Compound	Space group	System	Theory	Remark	Result
bare m-HfO₂(1̄11) surface	-	B atom (in B2H6; bonded to 3 H, and to O of the surface) of reacted B2H6 (rearranged), adsorption density 0.76 nm⁻²	r2SCAN ΔSCF on r2SCAN+rVV10 geometries	not checked against measurements; other products may be lower	core-level B 1s binding-energy shift (relative to B bonded to 4 H and B in gaseous B2H6) -1.09 eV; initial-state part of the B 1s shift (relative to B bonded to 4 H and B in gaseous B2H6) 0.69 eV; final-state (screening) part of the B 1s shift (relative to B bonded to 4 H and B in gaseous B2H6) -1.78 eV
clean (111) facet of Cu	-	reaction Hf(NMe2)4 → Hf(NMe2)3* + NMe2* (Hf(NMe2)4 = tetrakis(dimethylamido)hafnium) at a full inhibitor layer of methanethiol (bound by MeSH → CH3S* + ½ H2; 6.1 per nm²), simulation cell cross-section 1.48 nm²	r2SCAN+rVV10	not checked against measurements; a product has no bond to the surface, and might desorb; a surface atom is drawn up, over an unknown barrier; other bonds change too	reaction energy (from the separated reactants to the adsorbed products) 1.27 eV
C	Fd-3m	Cl on C's site, charge +1, spin 1, about C2v symmetry, nucleus: C with 4 C at 1.52 to 1.55 Å, 2.26 Å from the atom with the most spin, mean of 2 alike	HSE06	-	isotropic ¹³C hyperfine coupling a 14.1 MHz; axial ¹³C hyperfine coupling b (A∥ = a + 2b) 1.23 MHz; net spin on the atom (in its Voronoi cell) 0.023 electrons; net s spin on the atom (in its PAW sphere) 0.004 electrons; net p spin on the atom (in its PAW sphere) 0.009 electrons
indium gallium oxide (amorphous, 2 In per 1 Ga)	-	O atom (bonded to 4 In at 2.17 to 2.22 Å), defect-free quenched configuration #2	r2SCAN with semicore states	such values missed their lab check; a learned potential made the glass	quadrupole coupling C_Q of ¹⁷O 2.08 MHz
amorphous phase of In-Ga-Zn-O with 2:1:1 cation stoichiometry	-	O atom (bonded to 1 In, 1 Ga and 1 Zn at 1.84 to 2.06 Å), defect-free quenched configuration #7	LAK on r2SCAN geometries	such values missed their lab check; a learned potential made the glass	quadrupole coupling C_Q of ¹⁷O 5.61 MHz
the Σ3 (111)[1-10] symmetric tilt grain boundary in fcc Au	-	-	PBEsol	the same calculation in r2SCAN missed its lab check; sensitive to the k-points	grain boundary energy 0.016 J/m²
gaseous AlMe(OMe)	-	name: methoxo(methyl)aluminium	binary-encounter-Bethe (BEB) theory on Hartree-Fock orbitals with an ωB97M-V threshold	not checked against measurements	total electron-impact ionization cross section at 50 eV 10.1 Å²; total electron-impact ionization cross section at 70 eV 10.5 Å²; total electron-impact ionization cross section at 100 eV 10.1 Å²; total electron-impact ionization cross section at 200 eV 7.96 Å²; total electron-impact ionization cross section at 500 eV 4.64 Å²; total electron-impact ionization cross section at 1000 eV 2.80 Å²
titanium aluminum carbide Ti₂AlC	P6₃/mmc	substitutional Cu impurity at the Ti site	RPBE on r2SCAN geometries	not checked against measurements	solution energy (against bulk Cu and bulk Ti) 3.13 eV
gas-phase dissociative ionization e⁻ + ZrCp(NMe2)3 → Zr(NMe2)3⁺ + Cp + 2 e⁻	-	-	ωB97M-V//ωB97X-D3(BJ)	not checked against measurements	thermochemical threshold energy at 0 K 9.36 eV
Si₄O₅N₂ on a Si(001) substrate	-	Si dangling bond (backed by three Si, a model of the Pb1 centre) with added O near the interface, d_int = 1.1 Å (in Si, from interface #2)	HSE06	one site in one model; the site was built around H, so may be tight; a lower structure may be missing; the passivant also bonds to other atoms; not checked against measurements	binding energy (positive if bound) relative to a free O atom (charge -1 before and after) 5.82 eV; binding energy (positive if bound) relative to a free O atom (Fermi level at mid-gap of Si) 5.26 eV; binding energy (positive if bound) relative to a free O atom (Fermi level at the CBM of Si) 5.82 eV
polar orthorhombic (Pca21) Hf0.5Zr0.5O2 with Gd on 6.25% of the cation sites and compensating vacancies on 1.56% of the O sites	-	clamped to the polar phase's (001) plane at +1% biaxial strain, in its own lowest orientation, one quasi-random Hf15Zr15Gd2O63 cell	r2SCAN	not checked against measurements	energy relative to the polar Pca21 film -5.4 meV per formula unit
C15 HfNi₂	Fd3̄m	cell and coordinates from the r²SCAN meta-GGA	LAK + Boltzmann transport with a constant mean free path	not checked against measurements	transverse orbital magnetoresistance Δρ/ρ (averaged over three axes, with field times mean free path at 100 T nm) 1.5 %; transverse orbital magnetoresistance Δρ/ρ (averaged over three axes, with field times mean free path at 1000 T nm) 62 %; longitudinal orbital magnetoresistance Δρ/ρ (averaged over three axes, with field times mean free path at 100 T nm) 0.37 %; longitudinal orbital magnetoresistance Δρ/ρ (averaged over three axes, with field times mean free path at 1000 T nm) 7.3 %
gas-phase reaction Zn(C2H5)(dmap) → Zn(C2H5)(CH3) + CH3N(CH3)CH2CHO	-	dmap: 1-dimethylamino-2-propoxide	optB88-vdW//PBE0-D3(BJ)	the same calculation in ωB97M-V missed its lab check on main-group barriers	activation enthalpy at 298 K (one step) 181.2 kJ/mol
an isolated pair of neutral Na and Cu atoms	-	lowest electronic state found, spin-unrestricted	scalar-relativistic Hartree-Fock	unlike r2SCAN's	net number of unpaired spins (0.9 Å apart) 2
two-atom system of uncharged P and Mn in free space	-	lowest electronic state found, unrestricted calculation	scalar-relativistic Hartree-Fock	unlike r2SCAN's	net number of unpaired spins (0.9 Å apart) 4; net number of unpaired spins (1 Å apart) 6; net number of unpaired spins (1.1 Å apart) 6; net number of unpaired spins (1.2 Å apart) 6; net number of unpaired spins (1.3 Å apart) 6; net number of unpaired spins (1.4 Å apart) 4
coherent epitaxial Os layer on clean TiN(100)	-	-	r2SCAN+rVV10	this method missed its lab check on wetting	energy per atom to add monolayer 1 from the unstrained bulk metal (negative if it wets) 2.41 eV; energy per atom to add monolayer 2 from the unstrained bulk metal -0.12 eV; energy per atom to add monolayer 3 from the unstrained bulk metal 0.82 eV; change in surface energy from the first monolayer, against the bulk metal 4.32 J/m²; binding energy per atom of the first monolayer against free atoms (positive if bound) 6.15 eV
gas-phase DEA channel InH₂(OH) + e⁻ → InH₂⁻ + OH	-	-	CCSD(T)//ωB97X-D3(BJ)	not checked against measurements	thermochemical threshold energy at 0 K 2.58 eV
clean cubic TaN(100) in a distorted geometry	-	Si atom (in C3H9Si; bonded to 3 C, and to N of the surface) of reacted SiHMe3 (split into C3H9Si (on N) and H (on Ta)), adsorption density 0.65 nm⁻²	r2SCAN on r2SCAN+rVV10 geometries	the thin slab distorts; the surface is metastable, as it has a lower form; other products may be lower	Bader charge of Si (ground state) 2.84 e; Bader charge of Si (with the core hole, counting its charge) 2.10 e; adsorbate's gain of Bader electrons with the core hole (which overstates the charge transfer) 0.57
Si₂N₂O	Cmc2₁	vacancy–O defect pair (v_N–O_N), defect charge -1, electron spin 1/2, point symmetry ~C1	DD-PBE0 on HSE06 geometries	-	net spin on all the N atoms 0.20 electrons; net spin on all the O atoms 0.11 electrons; net spin on all the Si atoms 0.69 electrons
ZrCl4 adsorbed on α-cristobalite SiO2(101) with 2.4 OSiMe3 and 2.4 OH per nm²	-	coverage 0.61 per nm², intact	ωB97M-V//r2SCAN+rVV10	not checked against measurements; distant slab atoms move, so it may depend on the cell's size; one of several forms of this termination	adsorption energy (negative if bound) -1.15 eV
zirconium nitride ZrN	Fm3̄m	random substitution of nitrogen by carbon, 24% of N sites, equivalent to 12.0 per 100 total lattice sites	r2SCAN on PBEsol geometries	-	density of states at the Fermi level 0.28 states/(eV atom)
adsorbed HfBr₄ on a bare α-MoO₃ (010) surface	-	0.77 intact molecules per nm²	rev-vdW-DF2//r2SCAN+rVV10	not checked against measurements	adsorption energy (negative if bound) -0.41 eV
Hf₀.₅Zr₀.₅O₂:Mg (6.25 cat%) in the monoclinic P21/c phase with compensating V_O on 3.12% of sites	-	0 GPa, Hf₁₅Zr₁₅Mg₂O₆₂ quasirandom supercell, single configuration	LDA	not checked against measurements	mean optical permittivity 4.97
the aqueous conversion of [WO(C2H2O3)(OH)2(H2O)] (distorted octahedral, singlet, ligand bound by 1 alcohol O and 1 carboxyl O) to [WO2(C2H3O3)(OH)] (trigonal bipyramidal, singlet, ligand bound by 1 alcohol O and 1 carboxyl O, protonated at carboxyl O)	-	balanced by liquid water; ligand, in any protonation state: glycolate	PBE0-D3(BJ)/SMD//B3LYP-D4 with no outer waters	not checked against measurements	standard Gibbs energy change at 25 °C 14.6 kJ/mol
2H-MoS2 (P63/mmc) with V on 4.17% of the Mo sites (7.7×10²⁰ cm⁻³)	-	bulk layered crystal, periodic array of neutral dopants, at the undoped r2SCAN+rVV10 lattice, no spin-orbit coupling	HSE06 on r2SCAN+rVV10 geometries	not checked against measurements	shift of the valence band edge on doping (aligned at the host's cores) 0.158 eV; spectral weight kept by the valence band edge 96 %; share of the valence band edge on V 5.5 %; shift of the conduction band edge on doping (aligned at the host's cores) 0.044 eV; spectral weight kept by the conduction band edge 98 %; share of the conduction band edge on V 1.0 %
H₃O⁺-assisted cleavage of the Ge–O bond by HF in water for the Ge(OH)₃-OGe(OH)₃ cluster model of GeO₂	-	3 extra explicit H2O, [preassociated etchant] = 1 M, associative mechanism	ωB97M-V/C-PCM//B3LYP-D4	this method missed its lab check; in ωB97M-V/SMD it lies below a neighboring minimum, so is no barrier from that side	Gibbs energy of the second transition state relative to the separated reactants (H transfer, 25 °C) 25.9 kJ/mol
the gas-phase dissociative electron attachment e⁻ + c-C5H10 → C5H9⁻ (SMILES [CH]1CCCC1) + H	-	parent molecule: cyclopentane	r2SCAN-D4//ωB97X-D3(BJ)	not checked against measurements	thermochemical threshold energy at 0 K 4.12 eV
clean p(2×2)-reconstructed Ge(100) surface with asymmetric dimers	-	reaction SiH4 → SiH3* + H*, simulation cell cross-section 1.28 nm²	r2SCAN+rVV10	-	Si-Ge distance at the transition state (a bond that the reaction forms) 2.72 Å; H-Ge distance at the transition state (a bond that the reaction forms) 1.69 Å; Si-H distance at the transition state (a bond that the reaction breaks) 1.75 Å; lower bound on the transition state's imaginary frequency 251 cm-1; zero-point correction to the transition-state energy (relative to the separated reactants) -0.03 eV
interstitial Rh in a-SiCN:H with 39 at.% H	-	charge q = +1, average of all cells	DD-PBE0 on r2SCAN geometries	not checked against measurements; the glass is a bond-switching model; a lower path may be missing	barrier to migrate 10 Å from its lowest site 2.74 eV
the reactant complex of the gas-phase abstraction Al(CH3)2Cl + SiCl3 → Al(CH3)2 + SiCl4	-	doublet	ωB97M-V//ωB97X-D3(BJ)	not checked against measurements	enthalpy at 298 K relative to the separated reactants -35.5 kJ/mol
the reaction CHNH2* → CHNH* + H* on Ru(10-11)	-	-	optB88-vdW//rev-vdW-DF2	the same calculation in rev-vdW-DF2 missed its lab check	activation barrier from the adsorbed reactant 0.72 eV
an isolated pair of neutral Cl and Ga atoms	-	lowest electronic state found, positive if the Ga end is positive	scalar-relativistic r2SCAN	-	dipole moment (0.5 Å apart) -4.51 D; dipole moment (0.6 Å apart) -0.93 D; dipole moment (0.7 Å apart) 0.03 D; dipole moment (0.8 Å apart) -0.65 D; dipole moment (0.9 Å apart) -1.28 D; dipole moment (1 Å apart) -1.83 D